Computed values

compound; symmetry; case; method; ΔE relative to the P21/m ordered structure (0% unlike pairs) [meV atom⁻¹]
WMoO6; P21/m; P21/m order with 33% unlike pairs; rev-vdW-DF2; -0.356
CdHgCl2Br2; Pm; -; PET-OMAD-S+D3(BJ) (machine-learned potential); -0.238